[optPBE-vdW] calcium nickel sulfide Ca4NiS6 (space group R-3c): CBM effective mass = 0.35 mₑ
[r²SCAN] Pb2FeTaO6 (space group I4/m) (remark: not the ground state; doubtful): CBM effective mass = 0.97 mₑ
[r²SCAN+D3(BJ)] In2Ga4Te5Se (space group Cm), free-standing 2D crystal, 1-layer-thick film: CBM effective mass = 0.26 mₑ
[r²SCAN] Na2ScSbSe2S2 (space group P2/m) (remark: doubtful): CBM effective mass = 0.79 mₑ
[r²SCAN] SrCaSeS3 (space group Aem2): CBM effective mass = 0.48 mₑ
[r²SCAN] KN3 (space group R-3m): CBM effective mass = 1.05 mₑ
[HLE16] AlPS4 (space group C2/m), sheet, 2 layers: CBM effective mass = 0.61 mₑ
[DFT-LDA] indium aluminum selenide InAlSe3 (space group R3m): CBM effective mass = 0.11 mₑ
[GLLB-SC] Ga2SSe2 (space group Cm): CBM effective mass = 0.21 mₑ
[HLE16] Sb4SeTe5 (space group P2/m): CBM effective mass = 0.15 mₑ
[r²SCAN+D3(BJ)] zirconium tungsten oxide ZrW2O8 (space group P-3m1): CBM effective mass = 0.81 mₑ
[GGA-PBEsol] Yb2NbAsO8 (space group I-4m2): CBM effective mass = 0.63 mₑ
[LDA+SOC] RhTeBr (space group P3m1): CBM effective mass = 0.65 mₑ
[rSCAN] rubidium chromium selenide RbCrSe2 (space group P-3m1): CBM effective mass = 0.47 mₑ
[LAK] Sr2SnSbP (space group Cm): CBM effective mass = 0.41 mₑ
[GGA-PBEsol] potassium rubidium tin iodide KRbSnI6 (space group Pc): CBM effective mass = 0.59 mₑ
[r²SCAN-L] InGeO3 (space group P-31m): CBM effective mass = 0.25 mₑ
[r²SCAN] Cu4P4As3N5 (space group P1): CBM effective mass = 0.34 mₑ
[r²SCAN] Mg4AsSe2I (space group I-4): CBM effective mass = 0.20 mₑ
[HSE06+D3(BJ)] cadmium mercury telluride CdHgTe2 (space group P21/c), free-standing 2D crystal, 2-layer slab: CBM effective mass = 0.14 mₑ
[TASK] RaAgSF (space group P4/nmm): CBM effective mass = 0.42 mₑ
[r²SCAN] potassium gold cadmium sulfide KAuCdS2 (space group P2/c): CBM effective mass = 0.42 mₑ
[r²SCAN] calcium tin selenide Ca3SnSe4 (space group Pm-3m) (remark: doubtful: the gap is so narrow that the bands may be inverted): CBM effective mass = 0.07 mₑ
[r²SCAN+D4] CuS2C2O6F6 (space group P-1), free-standing 2D crystal, 1-layer-thick film (remark: doubtful): CBM effective mass = 3.61 mₑ
[r²SCAN] Zn2SiGeP3Sb (space group P1) (remark: doubtful): CBM effective mass = 0.38 mₑ
[GLLB-SC] monoclinic GaTe: CBM effective mass = 0.24 mₑ
[r²SCAN] CdSbSe2I (space group C2/m): CBM effective mass = 0.30 mₑ
[LAK] SnGe2SiSeS7 (space group P1) (remark: doubtful): CBM effective mass = 1.31 mₑ
[r²SCAN+D3(BJ)] H4NI (space group P4/nmm), free-standing 2D crystal, 1-layer-thick film: CBM effective mass = 0.52 mₑ
[HISS] francium silver gold chloride Fr2AgAuCl6 (space group I4/mmm): CBM effective mass = 0.98 mₑ
[r²SCAN] MgLaCuP2 (space group P3m1): CBM effective mass = 0.53 mₑ
[vdW-DF3-opt1] yttrium silver sulfide YAgS2 (space group P3m1): CBM effective mass = 0.29 mₑ